{"compound": "trigonal CoAg3Cu2(11-20) surface", "space_group": "P3m1", "system": "slab thickness = 4.1 Å", "method": "PBEsol", "net magnetic moment μ [Bohr magnetons per atom]": 0.30}
{"compound": "monoclinic Ga2Al2PSb3", "space_group": "Cm", "method": "PBEsol", "electron effective mass m* [m_0]": 0.09}